{"formula": "LiCuZrS3", "sg": "Cm", "xc": "r2SCAN+rVV10", "ρ [g/cm^3]": 3.91, "energy relative to the most stable decomposition products [meV atom⁻¹]": 30, "cohesive energy of the solid [eV/atom]": 4.87}
{"formula": "Mg2Ir3Ge", "sg": "R-3m, #166", "xc": "PBEsol", "ρ [g/cm^3]": 12.12, "electronic density of states at the Fermi level N(E_F) [per eV per atom]": 0.87}
{"formula": "TiTaB4", "sg": "P6/mmm, #191", "xc": "r²SCAN", "ρ [g/cm^3]": 8.56, "energy relative to the most stable decomposition products [meV atom⁻¹]": 11, "cohesive energy of the solid [eV/atom]": 7.16, "electronic density of states at the Fermi level N(E_F) [per eV per atom]": 0.22}
{"formula": "SbF3", "sg": "R-3, #148", "xc": "r2SCAN+rVV10", "ρ [g/cm^3]": 4.55, "cohesive energy of the solid [eV/atom]": 3.80, "lab value": "SbF3 (Ama2): cohesive energy = 3.66 eV per atom (heats of formation); SbF3 (orthorhombic, Ama2): density = 4.379 g/cm³ (294 K)"}
{"formula": "Ni2MnGeO6", "sg": "R3", "xc": "r2SCAN+U", "ρ [g/cm^3]": 5.92, "energy relative to the most stable decomposition products [meV atom⁻¹]": 16}
{"formula": "Ca2ZnPN", "sg": "P4/mmm, #123", "xc": "r²SCAN", "ρ [g/cm^3]": 3.53, "energy relative to the most stable decomposition products [meV atom⁻¹]": 148, "cohesive energy of the solid [eV/atom]": 3.68, "electronic density of states at the Fermi level N(E_F) [per eV per atom]": 0.05}
{"formula": "Mg4Al4Si3", "sg": "Immm, #71", "xc": "PBEsol", "ρ [g/cm^3]": 2.42, "electronic density of states at the Fermi level N(E_F) [per eV per atom]": 0.39}
{"formula": "K2SnO2", "sg": "Pbcn, #60", "xc": "r2SCAN+rVV10", "ρ [g/cm^3]": 3.55, "cohesive energy of the solid [eV/atom]": 3.79}
{"formula": "Ca3GeN", "sg": "Pm-3m, #221", "xc": "r²SCAN", "ρ [g/cm^3]": 3.12, "energy relative to the most stable decomposition products [meV atom⁻¹]": -2, "cohesive energy of the solid [eV/atom]": 3.85, "electronic density of states at the Fermi level N(E_F) [per eV per atom]": 0.59}
{"formula": "KCaRh4As4", "sg": "Cmmm", "xc": "r²SCAN", "ρ [g/cm^3]": 6.66, "energy relative to the most stable decomposition products [meV atom⁻¹]": 54, "cohesive energy of the solid [eV/atom]": 4.36, "electronic density of states at the Fermi level N(E_F) [per eV per atom]": 0.45}
{"formula": "SnGeO3", "sg": "P-31m, #162", "xc": "r²SCAN", "ρ [g/cm^3]": 3.80, "energy relative to the most stable decomposition products [meV atom⁻¹]": 9, "cohesive energy of the solid [eV/atom]": 4.79}
{"formula": "Y2GeBr2", "sg": "R-3m, #166", "xc": "r2SCAN+D4", "ρ [g/cm^3]": 4.68, "energy relative to the most stable decomposition products [meV atom⁻¹]": -79}
{"formula": "LaRu3B2", "sg": "P6/mmm, #191", "xc": "r²SCAN", "ρ [g/cm^3]": 9.46, "energy relative to the most stable decomposition products [meV atom⁻¹]": 50, "cohesive energy of the solid [eV/atom]": 6.31, "electronic density of states at the Fermi level N(E_F) [per eV per atom]": 0.62}
{"formula": "Y2HgS4", "sg": "Fd-3m, #227", "xc": "r²SCAN", "ρ [g/cm^3]": 4.70, "energy relative to the most stable decomposition products [meV atom⁻¹]": 16, "cohesive energy of the solid [eV/atom]": 4.70}
{"formula": "K4TeSe2", "sg": "R-3m, #166", "xc": "r2SCAN+rVV10", "ρ [g/cm^3]": 2.89, "energy relative to the most stable decomposition products [meV atom⁻¹]": 12, "cohesive energy of the solid [eV/atom]": 2.81}
{"formula": "LiInBr2", "sg": "I-42d", "xc": "r²SCAN", "ρ [g/cm^3]": 3.94, "energy relative to the most stable decomposition products [meV atom⁻¹]": 67, "cohesive energy of the solid [eV/atom]": 2.85}
{"formula": "BaAg2S2", "sg": "P-3m1, #164", "xc": "r²SCAN", "ρ [g/cm^3]": 5.75, "energy relative to the most stable decomposition products [meV atom⁻¹]": 19, "cohesive energy of the solid [eV/atom]": 3.79}
{"formula": "AlSiCN", "sg": "P3m1, #156", "xc": "r²SCAN", "ρ [g/cm^3]": 3.24, "cohesive energy of the solid [eV/atom]": 6.10, "electronic density of states at the Fermi level N(E_F) [per eV per atom]": 0.024}
{"formula": "KMo3S3", "sg": "P63/m, #176", "xc": "r²SCAN", "ρ [g/cm^3]": 4.68, "energy relative to the most stable decomposition products [meV atom⁻¹]": -85, "cohesive energy of the solid [eV/atom]": 4.75}
{"formula": "LiCdInS2", "sg": "P3m1, #156", "xc": "r²SCAN", "ρ [g/cm^3]": 4.24}
{"formula": "Hf3N2S", "sg": "P-6m2, #187", "xc": "r²SCAN", "ρ [g/cm^3]": 12.41, "energy relative to the most stable decomposition products [meV atom⁻¹]": 153, "cohesive energy of the solid [eV/atom]": 6.96, "electronic density of states at the Fermi level N(E_F) [per eV per atom]": 0.15}
{"formula": "Nb2O5", "sg": "C2, #5", "xc": "r²SCAN", "ρ [g/cm^3]": 4.58, "energy relative to the most stable decomposition products [meV atom⁻¹]": 5, "cohesive energy of the solid [eV/atom]": 6.75, "lab value": "Nb2O5 (phase not stated): density = 4.47 g/cm³ (given as specific gravity), cohesive energy = 6.85 eV per atom (atomization enthalpy at 298 K, from measured heats, thermochemical cycle)"}
{"formula": "rock-salt SrTe", "xc": "r2SCAN+rVV10", "ρ [g/cm^3]": 4.83, "energy relative to the most stable decomposition products [meV atom⁻¹]": -338, "cohesive energy of the solid [eV/atom]": 4.26, "lab value": "density = 4.83 g/cm³ (rock-salt), cohesive energy = 660 kJ/mol (heats of formation)"}
{"formula": "CdTlAs", "sg": "P3m1", "xc": "r²SCAN", "ρ [g/cm^3]": 7.61, "cohesive energy of the solid [eV/atom]": 2.08, "electronic density of states at the Fermi level N(E_F) [per eV per atom]": 0.098}
{"formula": "BaSi4", "sg": "R-3m, #166", "xc": "r²SCAN", "ρ [g/cm^3]": 3.50, "cohesive energy of the solid [eV/atom]": 4.30, "electronic density of states at the Fermi level N(E_F) [per eV per atom]": 0.144}
{"formula": "SrIn2O4", "sg": "Pnma", "xc": "r²SCAN", "ρ [g/cm^3]": 6.81, "energy relative to the most stable decomposition products [meV atom⁻¹]": -65, "cohesive energy of the solid [eV/atom]": 4.81}
{"formula": "Sr4Re7O28Cl", "sg": "P1", "xc": "r²SCAN", "ρ [g/cm^3]": 4.60, "energy relative to the most stable decomposition products [meV atom⁻¹]": 18, "cohesive energy of the solid [eV/atom]": 5.72}
{"formula": "BaTaNbO6", "sg": "Pmc21, #26", "xc": "r²SCAN", "ρ [g/cm^3]": 6.74, "cohesive energy of the solid [eV/atom]": 6.92}
{"formula": "MgHg2ZnS4", "sg": "I-42m", "xc": "r²SCAN", "ρ [g/cm^3]": 5.49, "energy relative to the most stable decomposition products [meV atom⁻¹]": 36, "cohesive energy of the solid [eV/atom]": 2.74}
{"formula": "BiF5", "sg": "I4/m", "xc": "rev-vdW-DF2", "ρ [g/cm^3]": 5.44, "energy relative to the most stable decomposition products [meV atom⁻¹]": -79, "lab value": "density = 5400 kg/m³, or 5.4 g/cm³ (298 K)"}
{"formula": "Li3LuI6", "sg": "C2/m, #12", "xc": "r2SCAN+rVV10", "ρ [g/cm^3]": 4.93, "energy relative to the most stable decomposition products [meV atom⁻¹]": 16, "cohesive energy of the solid [eV/atom]": 3.24}
{"formula": "MgWC2", "sg": "R-3m, #166", "xc": "r²SCAN", "ρ [g/cm^3]": 8.89, "cohesive energy of the solid [eV/atom]": 5.99, "electronic density of states at the Fermi level N(E_F) [per eV per atom]": 0.187}